At the r2SCAN+rVV10 shifted to the HSE06 gap level, orthorhombic RbTl₂CaCl₅ [Immm, orthorhombic] shows an optical absorption edge at 1 μm⁻¹ (direct transitions only) of 4.98 eV, a theoretical blueshift of the absorption onset from the bandgap of 0.01 eV, an optical absorption edge at 10 μm⁻¹ (direct transitions only) of 5.41 eV, a 589 nm absorption coefficient due to k-conserving transitions of 0.00 per μm and a limiting efficiency of a 0.5-micrometre-thick solar cell based on the direct absorption spectrum of 0.0 %.

At the r2SCAN shifted to the HSE06 gap + SOC level, K3Ac2BiS6 [C2/m] shows an optical absorption edge at 1 μm⁻¹ (direct transitions only) of 3.23 eV, a theoretical blueshift of the absorption onset from the bandgap of 0.03 eV, an optical absorption edge at 10 μm⁻¹ (direct transitions only) of 3.23 eV, a 589 nm absorption coefficient due to k-conserving transitions of 0.00 per μm and a limiting efficiency of a 0.5-micrometre-thick solar cell based on the direct absorption spectrum of 2.6 %.

According to r2SCAN shifted to the HSE06 gap, trigonal BaMg₂FeH₈ [P3̄m1, trigonal] has an optical absorption edge at 1 μm⁻¹ (direct transitions only) of 3.98 eV, a theoretical blueshift of the absorption onset from the bandgap of 0.47 eV, an optical absorption edge at 10 μm⁻¹ (direct transitions only) of 5.53 eV, a 589 nm absorption coefficient due to k-conserving transitions of 0.00 per μm and a limiting efficiency of a 0.5-micrometre-thick solar cell based on the direct absorption spectrum of 0.2 %.

At the r2SCAN+rVV10 shifted to the HSE06 gap level, orthorhombic Cs₂LiGeCl₅ [Cmc2₁, orthorhombic] shows an optical absorption edge at 1 μm⁻¹ (direct transitions only) of 4.17 eV, a theoretical blueshift of the absorption onset from the bandgap of 0.37 eV, an optical absorption edge at 10 μm⁻¹ (direct transitions only) of 5.10 eV, a 589 nm absorption coefficient due to k-conserving transitions of 0.00 per μm and a limiting efficiency of a 0.5-micrometre-thick solar cell based on the direct absorption spectrum of 0.0 %.

At the r2SCAN shifted to the HSE06 gap level, Rb3Ho(PO4)2 [P-3m1] (remark: 4f levels left out) shows an optical absorption edge at 1 μm⁻¹ (direct transitions only) of 7.29 eV, a theoretical blueshift of the absorption onset from the bandgap of 0.76 eV, an optical absorption edge at 10 μm⁻¹ (direct transitions only) of 7.73 eV, a 589 nm absorption coefficient due to k-conserving transitions of 0.00 per μm and a limiting efficiency of a 0.5-micrometre-thick solar cell based on the direct absorption spectrum of 0.0 %.

At the r2SCAN+rVV10 shifted to the HSE06 gap level, tetragonal Si₂H₂S₃ [P4̄2₁c, tetragonal] shows an optical absorption edge at 1 μm⁻¹ (direct transitions only) of 4.60 eV, a theoretical blueshift of the absorption onset from the bandgap of 0.36 eV, an optical absorption edge at 10 μm⁻¹ (direct transitions only) of 4.80 eV, a 589 nm absorption coefficient due to k-conserving transitions of 0.00 per μm and a limiting efficiency of a 0.5-micrometre-thick solar cell based on the direct absorption spectrum of 0.0 %.

At the r2SCAN+rVV10 shifted to the HSE06 gap level, trigonal NaPbErCl₆ [P3̄1c, trigonal] (remark: 4f levels left out) shows an optical absorption edge at 1 μm⁻¹ (direct transitions only) of 5.24 eV, a theoretical blueshift of the absorption onset from the bandgap of 0.25 eV, an optical absorption edge at 10 μm⁻¹ (direct transitions only) of 5.41 eV, a 589 nm absorption coefficient due to k-conserving transitions of 0.00 per μm and a limiting efficiency of a 0.5-micrometre-thick solar cell based on the direct absorption spectrum of 0.0 %.

At the r2SCAN shifted to the HSE06 gap + SOC level, monoclinic KHIBr [Pm, monoclinic] shows an optical absorption edge at 1 μm⁻¹ (direct transitions only) of 4.72 eV, a theoretical blueshift of the absorption onset from the bandgap of 0.09 eV, an optical absorption edge at 10 μm⁻¹ (direct transitions only) of 4.99 eV, a 589 nm absorption coefficient due to k-conserving transitions of 0.00 per μm and a limiting efficiency of a 0.5-micrometre-thick solar cell based on the direct absorption spectrum of 0.0 %.